Computed values

F-terminated Si(100)-(2×1), one F per dimer atom, etch step (*Si)2(*SiF)Si• + PF5(g) → (*Si)2(*SiF)SiF + PF4(g) (the dangling bond taking F from PF5), 1.18 nm² surface cell / r²SCAN+rVV10 (remark: its electronic state is in doubt; the path was followed in a higher electronic state) / ZPVE correction to the activation barrier from the adsorbed state: 0.00 eV
α-cristobalite SiO2(101) surface with a single-silanol density of 4.9 nm⁻², reaction O-AlEt2* + NH3 → O-AlEt(NH2)* + C2H6 (co-reactant's ligand exchange; following O-H* + AlEt3 → O-AlEt2* + C2H6; the grafted Al is bonded to one O and one OH of the surface), 1.63 nm² surface cell / r²SCAN+rVV10 / difference in zero-point energy between the transition state and the adsorbed state: -0.11 eV / zero-point vibrational energy (ZPVE) correction to the TS energy, relative to the separated reactants: 0.02 eV / zero-point vibrational energy (ZPVE) correction to the adsorption energy of the reactant before it reacts: 0.13 eV / zero-point vibrational contribution to the energy of reaction, from isolated reactants to isolated products: 0.09 eV